DFT results

## reaction cyclo[CH$_{2}$CH$_{2}$CH$_{2}$CH$_{2}$CH$_{2}$CH$_{2}$]* → cyclo[CH$_{2}$CH$_{2}$CH$_{2}$CH$_{2}$CH$_{2}$CH]* + H* on Al-terminated RuAl(100)
optB88-vdW//rev-vdW-DF2 results
remark: the same calculation in rev-vdW-DF2 missed its lab check
forward barrier E$_{a}$,fwd, referenced to the adsorbed reactant: 1.50 eV
saddle-point energy with respect to the gaseous reactant: 0.98 eV

## rhodium metal (Rh) [No. 225], [111] tensile deformation with full transverse and shear relaxation
DFT-r2SCAN results
remark: run without spin, though a magnetic state lies lower at the highest stress; past the first instability in r2SCAN
σ$_{true}$ at 25% tensile strain: 38.9 GPa

## ZnEt2 adsorbed on fluorinated bixbyite Y2O3(111), with 3.1 bridging F per nm², coverage 0.52 per nm², intact
rev-vdW-DF2//r²SCAN+rVV10 results
remark: not checked against measurements
adsorption energy E$_{ads}$ (negative = exothermic): -0.98 eV

## clean m-ZrO$_{2}$($\bar{1}$11), surface Zr atom (bonded to 6 O, and to Br of the adsorbate; 1.3 Å below the adsorbate-free surface's top heavy atom) beside reacted HBr (split into Br (on Zr) and H (on O)), at a coverage of 0.75/nm²
HSE06 ΔSCF on r²SCAN+rVV10 geometries results
remark: its lab check passed, but had no case like this; other products may be lower; less sure for a transition metal in a compound
Zr 3d5/2 CLS relative to the substrate component: 0.02 eV

## γ-indium monoselenide, Ru at an interstitial site
DD-RSH-CAM results
remark: a lower state may be missing; this method missed its lab check
q$_{max}$ (stable charge states): 1 e
lowest stable defect charge state: -1 e

## a-Al$_{2}$O$_{3}$ (7.2 OH/nm²), H2O adsorbed on a full inhibitor layer of aniline (bound by aniline + OH* → C6H6N* + H2O; 4.5 per nm²), lateral cell area: 1.11 nm²
HSE06-D3(BJ)//r²SCAN+rVV10 results
remark: r2SCAN+rVV10 missed its lab check on layers' densities and losses; one patch of a glass that a learned potential made; the slab has a lower form
molecular E$_{ads}$, negative for exothermic adsorption: -0.86 eV

## Si–Si bond rupture in aqueous medium with HF as the etching species (silicon represented by the cluster SiH$_{2}$(SiH$_{3}$)–SiH$_{3}$), 3 additional explicit water molecules, 1 M etchant, direct pathway without adduct formation
DLPNO-CCSD(T)/CBS//B3LYP-D4 plus ωB97M-V/SMD solvation results
remark: this method missed its lab check; the change with temperature is unreliable
log10 of the Eyring rate constant per bond (s⁻¹) at 80 °C and 1 M etchant: -5.8

## Ru [P63/mmc], slip by 1/3[-12-10] on (10-11)
PBEsol on r²SCAN geometries results
remark: not checked against measurements
unstable stacking-fault energy, also relaxed sideways: 1631 mJ/m²

## a-SiO$_{2}$ (4.1 OH/nm²), reaction O-H* + Ir(acac)3 → O-Ir(acac)2* + Hacac (Ir(acac)3 = tris(acetylacetonato)iridium) at a full inhibitor layer of (dimethylamino)trimethylsilane (bound by SiMe3(NMe2) + H* → SiC3H9* + C2H7N; 2.8 per nm²), at a gas pressure of 10 Pa, in a 1.45 nm² simulation cell
transition-state theory on ωB97M-V//r²SCAN+rVV10 results
remark: not checked against measurements; from a constrained structure, not a true saddle; one patch of a glass that a learned potential made; the slab has a lower form; with estimated vibrations
lg of the reactive collision probability at the surface at 250 °C: -40.4

## Ge(OH)$_{3}$-NHGe(OH)$_{3}$ + H2O reaction (aq, Ge–N cleavage, cluster model of oxidized Ge nitride surface), model with 3 extra explicit waters, reacting associatively in pure water
PBE0-D3(BJ)/SMD//B3LYP-D4 results
remark: this method missed its lab check
ΔG‡(25 °C, largest rise from reactants or any earlier minimum): 55.7 kJ mol⁻¹
log10 k (Eyring, per bond, k in s⁻¹, 25 °C, pure water): 3.0

## aluminum nitride (AlN) [No. 186], brittle cleavage on a (10$\bar{1}$0) plane containing an interstitial hydrogen layer, wurtzite phase, H areal density 1.62 nm⁻², i.e. 1 per 4 in-plane primitive cells, no net charge, cleavage between atomic layers separated by 1.79 Å, mixed Al/N termination on each side
DFT-r2SCAN results
rigid decohesion energy at an opening of 0.25 Å: 0.561 J m⁻²
rigid decohesion energy at an opening of 0.45 Å: 1.381 J m⁻²
rigid decohesion energy at an opening of 0.65 Å: 2.225 J m⁻²
rigid decohesion energy at an opening of 0.9 Å: 3.156 J m⁻²
rigid decohesion energy at an opening of 1.4 Å: 4.438 J m⁻²
rigid decohesion energy at an opening of 2.2 Å: 5.313 J m⁻²

## a-In$_{2}$O$_{3}$, In atom (bonded to 5 O; 2.63 Å from the defect) at interstitial H (charge +1; as a hydroxyl; nearest metals In at 2.6 Å, In at 2.6 Å, In at 2.6 Å, In at 3.1 Å and In at 3.5 Å)
DFT-r2SCAN results
remark: not checked against measurements; a learned potential made the glass; without the cell's charged background, about 0.2 eV higher per unit of positive charge; with the core hole its sign may differ
ΔE$_{B}$(In 1s, initial state) with respect to the pristine-film In average: 0.23 eV
initial-state chemical shift of the In 1s XPS binding energy from the same atom's defect-free value: 0.33 eV

## monoclinic HfO2(010) between W(110) electrodes, Hf atom (bonded to 6 O at 1.99 to 2.31 Å; 3.1 Å into the monoclinic HfO2(010) from the electrode's outer plane) in a stack
LAK ΔSCF on r²SCAN geometries results
remark: atoms' shifts narrowly missed their lab check; one small model of the interface; a final state screened by an electron from the metal, up to 1 eV under the poorly screened one; the oxide's binding energies are probably too high
shift in Hf 4f core-electron binding energy (CEBE) on going from HfF$_{4}$ gas (vacuum-level zero) to the solid (Fermi-level zero): -8.73 eV

## Si(110) with H termination away from the reaction site, reaction SiH3* + H* → SiH2* + H2(g) (elimination from an adsorbed fragment; the group's H leaves with the other site's H) at two bonded surface atoms (Si-SiH3 and Si-H), 1.25 nm² slab cell
transition-state theory on RPBE//r²SCAN+rVV10 results
remark: not checked against measurements
common logarithm of the reaction rate constant over the barrier (s⁻¹) at T = 400 °C: -5.4
common logarithm of the reaction rate constant over the barrier (s⁻¹) at T = 600 °C: -1.2
common logarithm of the reaction rate constant over the barrier (s⁻¹) at T = 800 °C: 1.5
common logarithm of the reaction rate constant over the barrier (s⁻¹) at T = 1000 °C: 3.3

## W(CF$_{3}$)F$_{4}$ + F⁺ + 2e⁻ channel in the electron ionization of gas-phase W(CF$_{3}$)F$_{5}$
r²SCAN-D4//ωB97X-D3(BJ) results
remark: not checked against measurements
thermodynamic energy threshold E$_{thr}$ at 0 K: 22.28 eV

## Ta [Im-3m], Os on Ta's site
PBEsol + defect scattering theory results
dilute-limit defect resistivity per at.%: 1.64 μΩ cm per at.%

## cubic SiC (3C, F-43m) with 6.25% of the carbon atoms replaced by nitrogen (3.0×10²¹ cm⁻³), non-SOC calculation, ordered array of neutral impurities, host at its undoped r2SCAN lattice constants
LAK on r²SCAN geometries results
remark: not checked against measurements
rms electron–impurity matrix element times supercell volume at momentum transfer 1.44 Å⁻¹, 0.00 eV from the band edge: 37 eV Å³

## adsorbate-free Cu(111), O atom (in MoO2; bonded to Mo, and to Cu of the surface) of the adsorbed product of the step MoO2Cl* → MoO2* + Cl* (earlier: MoO2Cl2 dissociates at its bond to Cl), at a coverage of 1.14/nm²
RPBE ΔSCF on r²SCAN+rVV10 geometries results
remark: its lab check passed, but had no case like this; the product may have lower forms
binding energy of the O 1s photoemission line (zero at the Fermi level, calibrated using one measured line): 529.53 eV

## amorphous In-Ga oxide (In:Ga = 1:2), O atom (bonded to 2 In and 1 Ga; 3.94 Å from the defect) at interstitial H (charge +1; as a hydroxyl; nearest metals Ga at 2.4 Å, In at 2.5 Å, Ga at 2.6 Å, In at 2.7 Å and Ga at 2.8 Å)
HSE06 on r²SCAN geometries results
remark: such values missed their lab check; a learned potential made the glass
C_Q (e²qQ/h) of ¹⁷O: 5.88 MHz

## clean molybdenum (110) surface, reaction Ti(NMe2)4 → C8H23N4Ti* + H* (by C-H scission; Ti(NMe2)4 = tetrakis(dimethylamido)titanium), lateral cell area: 1.12 nm²
r²SCAN+rVV10 results
C–H separation at the saddle point for the bond that breaks: 1.51 Å
lower bound on the imaginary frequency of the transition state: 1108 cm-1
ΔE$_{ZPE}$ of the transition state with respect to the isolated reactants: -0.13 eV

## amorphous InGaZnO_x (In/Ga/Zn molar ratio 2/1/1), O atom (bonded to 2 In and 1 Ga at 1.83 to 2.15 Å), quenched, defect-free, sample ID 7
LAK on r²SCAN geometries results
remark: such values missed their lab check; a learned potential made the glass
C_Q (e²qQ/h) of ¹⁷O: 4.25 MHz

## Ga dangling bond back-bonded to three N atoms near the interface of SiO$_{2}$ on the polar faces of Al$_{0.25}$Ga$_{0.75}$N, 0.6 Å into the Al0.25Ga0.75N from interface 1, the metal face, (0001), of Al0.25Ga0.75N against SiO2, total charge 0, reaction: Ga• + HCl → Ga-Cl + H
RPBE results
remark: one path at one site in one model; the released atom ends up bonded, not free; an end point may not be fully relaxed; may include a change elsewhere in the stack; more than one step, with one saddle converged; the path dips below its start; not checked against measurements
energy barrier from the initial state to the transition state: 0.68 eV

## the reaction PtF6* → PtF5* + F* on Si-terminated PtSi(011) (axes b < a < c)
RPBE//rev-vdW-DF2 results
remark: it probably has a faster way to split; further bonds break past the saddle; the top lies below the separated reactants or products
forward barrier E$_{a}$,fwd, referenced to the adsorbed reactant: -0.01 eV
saddle-point energy with respect to the gaseous reactant: -5.54 eV

## OH overlayer on tetragonal MoSi$_{2}$(112) with Si termination, simulation cell of 1.24 nm² in the surface plane
RPBE//rev-vdW-DF2 results
remark: not checked against measurements; the surface itself rearranges
integral formation energy per adsorbate at 6.5 nm⁻², H$_{2}$O(g)/H$_{2}$(g) references: -0.87 eV
integral formation energy per adsorbate at 9.7 nm⁻², H$_{2}$O(g)/H$_{2}$(g) references: -0.69 eV
integral formation energy per adsorbate at 11.3 nm⁻², H$_{2}$O(g)/H$_{2}$(g) references: -0.63 eV
integral formation energy per adsorbate at 12.9 nm⁻², H$_{2}$O(g)/H$_{2}$(g) references: -0.59 eV